DFT results

Within r2SCAN with a full core hole, an O atom (of a hydroxyl; neighbours Zn at 2.08 Å (which has 4 O), In at 2.15 Å (6 O), In at 2.32 Å (6 O); H at 0.999 Å; 1.0 Å from the defect) at interstitial H (charge +1; as a hydroxyl; nearest metals In at 2.5 Å, Zn at 2.5 Å, Zn at 2.8 Å, In at 2.9 Å and In at 3.0 Å) in amorphous phase of In-Ga-Zn-O with 3:2:1 cation stoichiometry (broadened by 1 eV, energy scale aligned to the experimental peak of ZnO) (remark: such values missed their lab check; a learned potential made the glass) is found to have an onset of the O K-edge absorption (where the cross-section reaches 0.25 Mb) of 532.94 eV, a centroid of the O K-edge absorption (over 528 to 548 eV) of 539.55 eV, a peak energy of the O K-edge absorption (1st of 3 peaks) of 534.3 eV, a peak energy of the O K-edge absorption (2nd of 3 peaks) of 539.3 eV and a peak energy of the O K-edge absorption (3rd of 3 peaks) of 545.2 eV.
Within r2SCAN with half a core hole, an O atom (neighbours Zn at 1.94 Å (which has 4 O), In at 2.17 Å (5 O), In at 2.23 Å (6 O), In at 2.29 Å (6 O)) in amorphous phase of In-Ga-Zn-O with 2:2:1 cation stoichiometry (non-defective cell, melt-quench realization 1, spectrum broadened by 1 eV, photon energies calibrated using the experimental ZnO peak) (remark: such values missed their lab check; a learned potential made the glass) is found to have an onset of the O K-edge absorption (where the cross-section reaches 0.25 Mb) of 531.27 eV, a centroid of the O K-edge absorption (over 528 to 548 eV) of 538.50 eV, a peak energy of the O K-edge absorption (1st of 4 peaks) of 532.7 eV, a peak energy of the O K-edge absorption (2nd of 4 peaks) of 534.0 eV, a peak energy of the O K-edge absorption (3rd of 4 peaks) of 538.1 eV and a peak energy of the O K-edge absorption (4th of 4 peaks) of 540.2 eV.
Within r2SCAN with a full core hole, an O atom (neighbours Ga at 1.86 Å (which has 4 O), Ga at 1.92 Å (3 O), Ga at 1.98 Å (5 O); 2.4 Å from the defect) at an O vacancy (charge 0; the missing O was bonded to 1 In and 2 Ga; nearest metals In at 1.4 Å, Ga at 1.5 Å, Ga at 2.5 Å, In at 3.4 Å and Ga at 3.6 Å) in amorphous In-Ga-O with In:Ga = 1:5 (broadened by 1 eV, energy scale aligned to the experimental peak of ZnO) (remark: such values missed their lab check; a learned potential made the glass) is found to have an onset of the O K-edge absorption (where the cross-section reaches 0.25 Mb) of 532.37 eV, a centroid of the O K-edge absorption (over 528 to 548 eV) of 538.80 eV, a peak energy of the O K-edge absorption (1st of 3 peaks) of 533.8 eV, a peak energy of the O K-edge absorption (2nd of 3 peaks) of 535.4 eV and a peak energy of the O K-edge absorption (3rd of 3 peaks) of 541.4 eV.
Within r2SCAN with a full core hole, an O atom (neighbours Zn at 1.99 Å (which has 4 O), Zn at 2.05 Å (4 O), Zn at 2.06 Å (4 O), In at 2.26 Å (5 O)) in amorphous In-Zn-O with In:Zn = 1:1 (non-defective cell, melt-quench realization 6, spectrum broadened by 1 eV, photon energies calibrated using the experimental ZnO peak) (remark: such values missed their lab check; a learned potential made the glass) is found to have an onset of the O K-edge absorption (where the cross-section reaches 0.25 Mb) of 531.53 eV, a centroid of the O K-edge absorption (over 528 to 548 eV) of 538.31 eV, a peak energy of the O K-edge absorption (1st of 3 peaks) of 533.7 eV, a peak energy of the O K-edge absorption (2nd of 3 peaks) of 535.5 eV and a peak energy of the O K-edge absorption (3rd of 3 peaks) of 539.9 eV.
An O atom (neighbours Ga at 1.82 Å (which has 5 O), Ga at 1.94 Å (5 O), In at 2.18 Å (6 O)) in a-InGaZnO$_{4}$ obtained at a quenching rate of 270 K ps⁻¹ (defect-free quenched model 5 in its rearranged, lower-energy state, convolved with a 1 eV broadening function, energy axis calibrated on the observed ZnO peak) was studied in LAK with a full core hole on r2SCAN geometries (remark: such values missed their lab check; a learned potential made the glass), where its onset of the O K-edge absorption (where the cross-section reaches 0.25 Mb) equals 532.26 eV, its centroid of the O K-edge absorption (over 528 to 548 eV) equals 538.73 eV, its peak energy of the O K-edge absorption (1st of 3 peaks) equals 534.0 eV, its peak energy of the O K-edge absorption (2nd of 3 peaks) equals 535.7 eV and its peak energy of the O K-edge absorption (3rd of 3 peaks) equals 539.4 eV.
Within r2SCAN with half a core hole, an O atom (neighbours Ga at 1.94 Å (which has 5 O), In at 2.20 Å (6 O), In at 2.22 Å (5 O), In at 2.46 Å (5 O); 1.55 Å from the defect) at an O vacancy (charge 0; the missing O was bonded to 2 In and 1 Ga; nearest metals Ga at 1.6 Å, In at 1.7 Å, In at 2.7 Å, In at 2.9 Å and Ga at 3.4 Å) in amorphous In-Ga-O with In:Ga = 1:2 (broadened by 1 eV, energy scale aligned to the experimental peak of ZnO) (remark: such values missed their lab check; a learned potential made the glass) is found to have an onset of the O K-edge absorption (where the cross-section reaches 0.25 Mb) of 530.62 eV, a centroid of the O K-edge absorption (over 528 to 548 eV) of 538.64 eV, a peak energy of the O K-edge absorption (1st of 5 peaks) of 531.5 eV, a peak energy of the O K-edge absorption (2nd of 5 peaks) of 534.7 eV, a peak energy of the O K-edge absorption (3rd of 5 peaks) of 537.0 eV and a peak energy of the O K-edge absorption (4th of 5 peaks) of 539.4 eV.
Within LAK with a full core hole on r2SCAN geometries, an O atom (neighbours Ga at 1.84 Å (which has 4 O), In at 2.08 Å (5 O), In at 2.19 Å (5 O); 2.13 Å from the defect) at an O vacancy (charge +2; the missing O was bonded to 2 In and 1 Ga; nearest metals Ga at 2.0 Å, In at 2.3 Å, In at 2.6 Å, Ga at 2.9 Å and Ga at 3.7 Å) in amorphous In-Ga-O with In:Ga = 2:1 (broadened by 1 eV, energy scale aligned to the experimental peak of ZnO) (remark: such values missed their lab check; a learned potential made the glass) is found to have an onset of the O K-edge absorption (where the cross-section reaches 0.25 Mb) of 531.62 eV, a centroid of the O K-edge absorption (over 528 to 548 eV) of 538.25 eV, a peak energy of the O K-edge absorption (1st of 3 peaks) of 534.4 eV, a peak energy of the O K-edge absorption (2nd of 3 peaks) of 537.8 eV and a peak energy of the O K-edge absorption (3rd of 3 peaks) of 543.9 eV.
An O atom (neighbours Ga at 1.86 Å (which has 4 O), Ga at 1.87 Å (5 O), Ga at 1.87 Å (5 O)) in amorphous Ga-Zn-O with Ga:Zn = 5:1 (non-defective cell, melt-quench realization 1, spectrum broadened by 1 eV, photon energies calibrated using the experimental ZnO peak) was studied in r2SCAN with a full core hole (remark: such values missed their lab check; a learned potential made the glass), where its onset of the O K-edge absorption (where the cross-section reaches 0.25 Mb) equals 533.39 eV, its centroid of the O K-edge absorption (over 528 to 548 eV) equals 538.84 eV, its peak energy of the O K-edge absorption (1st of 3 peaks) equals 535.4 eV, its peak energy of the O K-edge absorption (2nd of 3 peaks) equals 538.2 eV and its peak energy of the O K-edge absorption (3rd of 3 peaks) equals 545.0 eV.
An O atom (neighbours Ga at 1.84 Å (which has 4 O), Ga at 1.85 Å (4 O), Ga at 2.00 Å (5 O)) in amorphous Ga-Zn oxide (Ga:Zn = 2:1) (defect-free, quenched sample 8, 1 eV broadening, energy scale calibrated to ZnO's measured peak) was studied in r2SCAN with a full core hole (remark: such values missed their lab check; a learned potential made the glass), where its onset of the O K-edge absorption (where the cross-section reaches 0.25 Mb) equals 532.91 eV, its centroid of the O K-edge absorption (over 528 to 548 eV) equals 538.89 eV, its peak energy of the O K-edge absorption (1st of 3 peaks) equals 534.8 eV, its peak energy of the O K-edge absorption (2nd of 3 peaks) equals 538.6 eV and its peak energy of the O K-edge absorption (3rd of 3 peaks) equals 547.2 eV.
Within r2SCAN with half a core hole, the mean spectrum of 8 random O atoms in amorphous phase of In-Ga-Zn-O with 1:3:2 cation stoichiometry (non-defective cell, melt-quench realization 5, spectrum broadened by 1 eV, photon energies calibrated using the experimental ZnO peak) (remark: such values missed their lab check; a learned potential made the glass) is found to have an onset of the O K-edge absorption (where the cross-section reaches 0.25 Mb) of 532.22 eV, a centroid of the O K-edge absorption (over 528 to 548 eV) of 539.00 eV, a peak energy of the O K-edge absorption (1st of 2 peaks) of 534.8 eV and a peak energy of the O K-edge absorption (2nd of 2 peaks) of 537.4 eV.
An O atom (neighbours Zn at 1.91 Å (which has 4 O), In at 2.08 Å (6 O), In at 2.12 Å (5 O)) in amorphous In-Zn oxide (In:Zn = 2:1) (defect-free, quenched sample 1, 1 eV broadening, energy scale calibrated to ZnO's measured peak) was studied in r2SCAN with a full core hole (remark: such values missed their lab check; a learned potential made the glass), where its onset of the O K-edge absorption (where the cross-section reaches 0.25 Mb) equals 531.48 eV, its centroid of the O K-edge absorption (over 528 to 548 eV) equals 538.12 eV, its peak energy of the O K-edge absorption (1st of 3 peaks) equals 534.2 eV, its peak energy of the O K-edge absorption (2nd of 3 peaks) equals 538.5 eV and its peak energy of the O K-edge absorption (3rd of 3 peaks) equals 543.6 eV.
Within r2SCAN with a full core hole, an O atom (neighbours In at 2.18 Å (which has 6 O), In at 2.18 Å (6 O), In at 2.39 Å (6 O), In at 2.50 Å (6 O)) in amorphous In-Zn-O with In:Zn = 5:1 (non-defective cell, melt-quench realization 2, spectrum broadened by 1 eV, photon energies calibrated using the experimental ZnO peak) (remark: such values missed their lab check; a learned potential made the glass) is found to have an onset of the O K-edge absorption (where the cross-section reaches 0.25 Mb) of 531.20 eV, a centroid of the O K-edge absorption (over 528 to 548 eV) of 537.55 eV, a peak energy of the O K-edge absorption (1st of 3 peaks) of 533.2 eV, a peak energy of the O K-edge absorption (2nd of 3 peaks) of 536.3 eV and a peak energy of the O K-edge absorption (3rd of 3 peaks) of 539.2 eV.
Within LAK with a full core hole on r2SCAN geometries, an O atom (neighbours Zn at 1.87 Å (which has 4 O), Ga at 1.90 Å (3 O), In at 2.04 Å (5 O); 3.27 Å from the defect) at an O vacancy (charge 0; the missing O was bonded to 2 Ga and 1 Zn; nearest metals Zn at 1.6 Å, Ga at 1.7 Å, Ga at 2.3 Å, Ga at 2.8 Å and Zn at 3.7 Å) in amorphous In-Ga-Zn oxide (In:Ga:Zn = 1:2:1) (1 eV broadening, energy scale calibrated to ZnO's measured peak) (remark: such values missed their lab check; a learned potential made the glass) is found to have an onset of the O K-edge absorption (where the cross-section reaches 0.25 Mb) of 531.89 eV, a centroid of the O K-edge absorption (over 528 to 548 eV) of 538.62 eV, a peak energy of the O K-edge absorption (1st of 3 peaks) of 533.8 eV, a peak energy of the O K-edge absorption (2nd of 3 peaks) of 537.5 eV and a peak energy of the O K-edge absorption (3rd of 3 peaks) of 544.8 eV.